C54 TiSi2 (Fddd), (010) surface, 4.1 Å film by PW91 => work function Φ 4.5 eV [lab value: TiSi2 (Fddd): work function 3.95 eV]